Simulation summary

When aqueous HF + H₃O⁺ + AlF₂(H₂O)-OAl(OH)₂(H₂O) (Al₂O₃ cluster model), intermediate of Al-O bond cleavage (3 further explicit waters, etchant at 1 mol/L, its parts already together, a path on which the metal first binds the new group; at this point: with the bond whole and a new group other than water on the metal) is calculated with ωB97M-V/SMD//B3LYP-D4, the Al-O Wiberg bond order (bond to the leaving group) is 0.39 and the IAO net charge q(Al) of the central atom is 1.52 e.